## CoSi2 in Fm-3m, dissolved Cr, rich limits set by the pure elements or spontaneous vacancies, ignoring other compounds
r²SCAN results
remark: this method missed its lab check; this route is in doubt
equilibrium activation energy for diffusion by the Co vacancy mechanism, relative to its most stable site (Co-rich limit): 6.54 eV
Si-rich equilibrium activation enthalpy of diffusion via V_Co, with its most stable site as the zero of energy: 4.08 eV

## diamond cubic elemental silicon, Se–Sn defect pair (SeSi–SnSi), μ_tot(q = +2) = 0 μB, μ_tot(q = +1) = 1 μB
r²SCAN + one-dimensional multiphonon theory with HSE06 coupling results
remark: other routes probably dominate; such values missed their lab check badly, and real capture can be far faster
hole capture cross-section σp at room temperature via direct multiphonon emission, defect charge q = +1 before capture: 2.1e-21 cm²

## initial complex of WO2Cl2 with Al(C2H5)3 on the gas-phase ligand-exchange pathway to WO2(C2H5)Cl + Al(C2H5)2Cl, calculated as a singlet
ωB97M-V//ωB97X-D3(BJ) results
remark: not checked against measurements
ΔH(298 K) relative to separated reactants: -65.1 kJ mol⁻¹

## clean C54-TiSi2(001), surface Ti atom (bonded to 8 Si, and to N and Zr of the adsorbate; 0.2 Å above the adsorbate-free surface's top heavy atom) beside reacted ZrCp(NMe2)3 (split into C9H17N2Zr (on Si and Ti) and C2H6N (on Ti)), surface concentration Γ = 0.64 nm⁻²
r²SCAN ΔSCF on r²SCAN+rVV10 geometries results
remark: its lab check passed, but had no case like this; the thin slab distorts; the surface is metastable, as it has a lower form; its calibration, in a metal, may not carry over; other products may be lower
Ti 2p3/2 BE (vs. EF, one-point calibration to experiment): 454.29 eV

## gaseous SnF2Cl2, name: dichlorodifluorotin
binary-encounter-Bethe (BEB) theory on G0W0 levels//ωB97X-D3(BJ) results
remark: not checked against measurements
electron energy at which the ionization cross section peaks: 83 eV

## Ge vacancy near the interface in a HfO2/SiO2/Si0.75Ge0.25(001) stack, Si0.75Ge0.25 strained to Si, d = 4.5 Å from interface 4 on the Si0.75Ge0.25 side, lower Si0.75Ge0.25 (001) face contacting SiO2, 1×Ge + 3×Si coordination
TASK results
remark: one site in one model; shallow levels aren't counted; a nearby site is lower; a lower state of another sort isn't counted
most stable defect charge state with the Fermi energy at the valence-band maximum of Si0.75Ge0.25: 0.00 e
stable charge state at the CBM of Si0.75Ge0.25: -2 e

## dissociation of adsorbed MoO2I2 into adsorbed MoO2I and I on C-precovered Mo(110) (8.9 C atoms per nm²), supercell area of 1.12 nm²
optB88-vdW//rev-vdW-DF2 results
remark: the same calculation in rev-vdW-DF2 missed its lab check on clean surfaces' barriers; the surface itself rearranges; the layer rearranges into a higher form than its reference, and a lower one may exist; the layer has a lower arrangement that the search missed; may include a further rebuilding of the surface
reverse barrier referenced to the products adsorbed separately: 0.35 eV

## α-cristobalite SiO2(101) with 4.9 NH2 per nm², reaction N-H* + WF6 → N-WF5* + HF (first ligand exchange), 1.63 nm² cell
r²SCAN+rVV10 results
remark: the surface is metastable, as it has a lower form
length of the new tungsten–nitrogen bond in the reaction product: 1.91 Å

## (2×2)-O/Ru(0001) with 1/4 ML of O at hcp sites, reaction InMe3 → InMe2* + Me* (dissociative adsorption), 1.01 nm² supercell
r²SCAN+rVV10 results
remark: this method missed its lab check on barriers; a barrierless path may exist; a higher saddle may lie on the way; the saddle covers only a later part of the step; the saddle covers only part of the step; the saddle may be that of another motion
reverse reaction barrier: 0.16 eV

## a-In-Ga-O (cation ratio In:Ga = 1:5), O atom (bonded to 3 Ga; 2.53 Å from the defect) at an O vacancy holding one H (charge -1; as H on metal; the missing O was bonded to 3 Ga; nearest metals Ga at 1.4 Å, Ga at 1.9 Å, Ga at 2.0 Å, Ga at 3.2 Å and Ga at 3.5 Å)
r²SCAN results
remark: not checked against measurements; a learned potential made the glass; metals trap two of the electrons, and in HSE06 such forms are almost never as stable as charge +1; without the cell's charged background, about 0.2 eV higher per unit of positive charge; with the core hole its sign may differ
initial-state contribution to the O 1s binding energy shift from the average over O atoms in the defect-free film: 0.14 eV
initial-state ΔBE(O 1s) vs. the same atom without the defect: 0.28 eV

## amorphous InGaZnO_x (In/Ga/Zn molar ratio 1/3/6), O atom (bonded to 1 In, 1 Ga and 2 Zn; 2.98 Å from the defect) at an O vacancy with one H 2.5 Å away (charge -1; as H on metal; the missing O was bonded to 1 Ga and 2 Zn; the metals nearest to the vacant site are Zn at 1.3 Å, Ga at 1.7 Å, Ga at 2.8 Å, Zn at 2.9 Å and Zn at 3.4 Å)
r²SCAN results
remark: such values missed their lab check; a learned potential made the glass; metals trap two of the electrons, and in HSE06 such forms are almost never as stable as charge +1
C_Q (e²qQ/h) of ¹⁷O: 1.71 MHz
electric field gradient asymmetry parameter: 0.78

## m-zirconium(IV) oxide, N–N defect pair (NO–NO), charge +2, spin 1, on the O site with 3 Zr at a mean 2.09 Å and the O site with 3 Zr at a mean 2.09 Å, about C1 symmetry, nucleus: Zr with 6 O at 2.07 to 2.26 Å and 1 N at 2.28 Å, 2.28 Å from the atom with the most spin
DD-PBE0 on HSE06 geometries results
remark: the ground state is unsure
⁹¹Zr quadrupole coupling constant CQ: 26.8 MHz
site spin magnetisation (Voronoi-cell integration): 0.037 electrons